formula, symmetry, functional, result
Rh10GeAs4, "R-3m, #166", r2SCAN meta-GGA, electric field gradient Vzz at Ge 0.76 ×10²¹ V/m²; EFG asymmetry (Ge) 0.00; magnitude of CQ(Ge) 3.59 MHz; highest NQR transition frequency for Ge 0.598 MHz
Sc2Ti4Si3N3, "C2/c, #15", r2SCAN meta-GGA, electric field gradient Vzz at Sc 0.19 ×10²¹ V/m²; EFG asymmetry (Sc) 0.71; magnitude of CQ(Sc) 1.01 MHz; highest NQR transition frequency for Sc 0.204 MHz
Pd4InSb12, "Im-3, #204", r²SCAN+rVV10, electric field gradient Vzz at Pd -0.70 ×10²¹ V/m²; EFG asymmetry (Pd) 0.00; magnitude of CQ(Pd) 11.1 MHz; highest NQR transition frequency for Pd 3.33 MHz; electric field gradient Vzz at In 0.00 ×10²¹ V/m²; electric field gradient Vzz at Sb -7.63 ×10²¹ V/m²
Sc2Cr3Si4, "P41212, #92", r2SCAN meta-GGA, electric field gradient Vzz at Sc -1.49 ×10²¹ V/m²; EFG asymmetry (Sc) 0.98; magnitude of CQ(Sc) 7.90 MHz; highest NQR transition frequency for Sc 1.52 MHz
SrPbBi2TiNb2O12, "I4mm, #107", r2SCAN meta-GGA, electric field gradient Vzz at Sr 0.88 ×10²¹ V/m²; EFG asymmetry (Sr) 0.00; magnitude of CQ(Sr) 6.48 MHz; highest NQR transition frequency for Sr 1.08 MHz; electric field gradient Vzz at Pb 5.16 ×10²¹ V/m²; EFG asymmetry (Pb) 0.00
Ti8MnAl2, Immm, r2SCAN meta-GGA, electric field gradient Vzz at Mn 5.95 ×10²¹ V/m²; EFG asymmetry (Mn) 0.71; magnitude of CQ(Mn) 47.5 MHz; highest NQR transition frequency for Mn 13.2 MHz; electric field gradient Vzz at Al 0.82 ×10²¹ V/m²; EFG asymmetry (Al) 0.72
Sr5As2OS, "P4/mmm, #123", r²SCAN+rVV10, electric field gradient Vzz at As -0.46 ×10²¹ V/m²; EFG asymmetry (As) 0.00; magnitude of CQ(As) 3.48 MHz; highest NQR transition frequency for As 1.74 MHz; electric field gradient Vzz at O 4.86 ×10²¹ V/m²; EFG asymmetry (O) 0.00
Mg2In5, "C2/c, #15", r2SCAN meta-GGA, electric field gradient Vzz at Mg 0.18 ×10²¹ V/m²; EFG asymmetry (Mg) 0.27; magnitude of CQ(Mg) 0.883 MHz; highest NQR transition frequency for Mg 0.261 MHz
NaGaWO5, "C2/c, #15", r2SCAN meta-GGA, electric field gradient Vzz at Na 1.17 ×10²¹ V/m²; EFG asymmetry (Na) 0.14; magnitude of CQ(Na) 2.94 MHz; highest NQR transition frequency for Na 1.48 MHz; electric field gradient Vzz at Ga -1.98 ×10²¹ V/m²; EFG asymmetry (Ga) 0.85
dwornikite (NiSO4·H2O), -, r²SCAN+U, electric field gradient Vzz at Ni 1.94 ×10²¹ V/m²; EFG asymmetry (Ni) 0.57; magnitude of CQ(Ni) 7.59 MHz; highest NQR transition frequency for Ni 4.00 MHz; electric field gradient Vzz at H 3.01 ×10²¹ V/m²; EFG asymmetry (H) 0.06
FeRhGe2, "Pmc21, #26", r2SCAN meta-GGA, electric field gradient Vzz at Fe 4.74 ×10²¹ V/m²; EFG asymmetry (Fe) 0.16; electric field gradient Vzz at Rh 3.71 ×10²¹ V/m²; EFG asymmetry (Rh) 0.44
FeON, "I4/mmm, #139", r2SCAN meta-GGA, electric field gradient Vzz at Fe -8.45 ×10²¹ V/m²; EFG asymmetry (Fe) 0.07; electric field gradient Vzz at O -4.56 ×10²¹ V/m²; EFG asymmetry (O) 0.06; magnitude of CQ(O) 2.83 MHz; highest NQR transition frequency for O 0.847 MHz